Simulation summary

Task: estimate the DFT-LDA result for a (110) film of YInBi2 (about 9 Å thick, with Sc for the outermost Y).
Answer: work function 4.2 eV

Task: estimate the r2SCAN+SOC result for a (110)-oriented LaScAgGa surface [F-43m] (12.6 Å film).
Answer: work function 3.1 eV

Q: What does HSE06 hybrid DFT give for the (100) surface of Ca2Pt2In [C2/c] (19.3 Å film)?
A: The work function is 3.3 eV.

Q: What does HSE06 hybrid DFT give for the (11-20) surface of PtPd5 [P-6m2] (6.8 Å film)?
A: The work function is 4.8 eV.

Task: estimate the DFT (PBEsol) result for the (100) surface of Ba2LaRh [P4/nmm] (6.1 Å film).
Answer: work function 2.6 eV

Q: What does r2SCAN meta-GGA give for a (10-10)-oriented HfAu2Al surface [P6_3/mmc] (11.4 Å film)?
A: The work function is 4.2 eV.

Q: What does HSE06 hybrid DFT give for a (001)-oriented RuGa2 surface [Fddd] (13.0 Å film) (remark: doubtful)?
A: The work function is 4.3 eV.

Task: estimate the DFT (PBEsol) result for the (010) surface of Cu2GeTe3 [Imm2] (18.8 Å film).
Answer: work function 4.6 eV

Task: estimate the DFT-LDA result for a (110)-oriented TaNbWMo surface [P4mm] (9.0 Å film).
Answer: work function 4.8 eV

Q: What does DFT (PBEsol) give for a (001) film of AuAg4 (about 10 Å thick ({100} on the underlying cubic axes)) (remark: doubtful)?
A: The work function is 4.3 eV.

Q: What does DFT (PBEsol) give for a (100)-oriented CoNi2Si6 surface [C2/m] (5.7 Å film)?
A: The work function is 5.0 eV.

Task: estimate the DFT (PBEsol) result for a (10-10)-oriented Zr6RuIn surface [R-3] (11.7 Å film).
Answer: work function 3.6 eV

Q: What does HSE06 hybrid DFT give for a (100)-oriented NiCu2Al surface [I-4m2] (9.1 Å film)?
A: The work function is 4.4 eV.

Q: What does r2SCAN+SOC give for the (110) surface of Ta3Ag2 [I4/mmm] (7.1 Å film)?
A: The work function is 4.6 eV.

Task: estimate the DFT (PBEsol) result for a (10-10)-oriented Pt3Pd2Cu surface [P-3m1] (4.7 Å film).
Answer: work function 5.5 eV

Task: estimate the HISS+SOC result for a (110)-oriented CuGaGe surface [F-43m] (8.2 Å film).
Answer: work function 4.6 eV

Q: What does HSE06 hybrid DFT give for a (101)-oriented ordered Zr0.8Ti0.2Zn surface [P4/mmm] (12.7 Å film) (remark: doubtful)?
A: The work function is 3.8 eV.

Q: What does DFT (PBEsol) give for a (10-10) film of Mg2Co3Ga (about 8 Å thick (on the ordered crystal's own axes), with Cu for the outermost Co)?
A: The work function is 4.0 eV.

Task: estimate the r2SCAN meta-GGA result for the (110) surface of YbIr [Pm-3m] (6.9 Å film).
Answer: work function 3.9 eV

Q: What does r2SCAN meta-GGA give for a (101)-oriented Mg5Zr4 surface [I4/mmm] (7.6 Å film)?
A: The work function is 3.7 eV.

Q: What does DFT (PBEsol) give for a (10-11)-oriented Pd2CuSn4 surface [R-3m] (7.4 Å film)?
A: The work function is 4.3 eV.

Q: What does r2SCAN meta-GGA give for the (10-10) surface of KBaBi [P63/mmc] (10.5 Å film)?
A: The work function is 3.3 eV.

Task: estimate the optPBE-vdW result for a sheet of Zr3TaTe8 [R-3m] (1 layer) (remark: doubtful).
Answer: work function 4.8 eV

Q: What does r2SCAN meta-GGA give for the (100) surface of WTiSi2 [Pmn21] (6.0 Å film)?
A: The work function is 4.5 eV.

Task: estimate the HSE06 hybrid DFT result for the (001) surface of AuSn2 [C2/c] (6.4 Å film).
Answer: work function 4.4 eV

Q: What does vdW-DF-cx give for a (10-10)-oriented MgAu4CuAl2 surface [R-3m] (6.4 Å film) (remark: doubtful: the cells may differ in a second way, such as a distortion that only some of them made, so their differences needn't come from the stated change)?
A: The work function is 4.3 eV.

Task: estimate the PBEsol+D3(BJ) result for the (110) surface of La2AsSb [P4/mmm] (18.9 Å film).
Answer: work function 4.0 eV

Task: estimate the v2-sregTM result for a (11-20)-oriented Nb2WCN2 surface [P-6m2] (8.8 Å film).
Answer: work function 4.3 eV

Q: What does rev-vdW-DF2 give for the (001) surface of YIr4Ge6 [I-42m] (8.9 Å film)?
A: The work function is 4.8 eV.

Q: What does DFT (PBEsol) give for a (101)-oriented Nb5Cr4Fe surface [P4/mmm] (12.0 Å film)?
A: The work function is 3.8 eV.

Task: estimate the DFT-LDA result for a (110)-oriented MoCu4 surface [I4/mmm] (7.2 Å film).
Answer: work function 4.4 eV

Q: What does HSE06 hybrid DFT give for a (110)-oriented Cr3Pd2 surface [I4/mmm] (7.8 Å film) (remark: doubtful: the cells may be in different spin or electronic states, so their differences needn't come from the stated change)?
A: The work function is 4.9 eV.